1. BaCaCuBiO5 [P4mm], N substituting for O (4-fold site), 1 in 20: r2SCAN+D3(BJ)-ATM (remark: doubtful) total spin magnetic moment of the cell 0.655 μB, max. atomic spin moment ms 0.121 μB
2. pyrite-type PbO2, Ga_Pb center, 1-in-8 replacement: DFT (PBEsol) total spin magnetic moment of the cell 1.031 μB, max. atomic spin moment ms 0.130 μB